Calculated properties

| compound | symmetry | method | remark | result |
|---|---|---|---|---|
| Li2HgGeSe4 | Pna2_1, #33 | r2SCAN+rVV10 | - | net magnetic moment μ 0.00 μ_B/atom |
| Sn2O3 | R3m | HSE06 | - | calculated Eg 1.57 eV |
| HfTe3O8 | Ia-3, #206 | r²SCAN | without LO-TO splitting | highest optical phonon frequency at Γ 886 cm⁻¹ |
| HgW7Si14N28 | P-6 | HSE06 | - | bandgap calculated with spin–orbit coupling (SOC) 2.65 eV |